Within DFT-r2SCAN, diffusion of the pair of substitutional P and a vacancy on Si sites along the coincidence interface of tetragonal MoSi2(110) with N-terminated TiN(111) (matched at 4:9 surface cells, rotated by 0.1°, TiN strained by 0.9% and 0.6%) (remark: this method missed its lab check; an idealized interface) is found to have a defect segregation energy, E$_{seg}$, from the MoSi$_{2}$ bulk to the boundary (negative for attraction) of -1.21 eV.
Within DFT-r2SCAN, diffusion of the pair of substitutional Sb and a vacancy on Si sites along the (103)[010] symmetric tilt grain boundary in C11b MoSi2 (remark: not checked against measurements) is found to have a defect segregation energy, E$_{seg}$, from the MoSi$_{2}$ bulk to the boundary (negative for attraction) of -1.36 eV.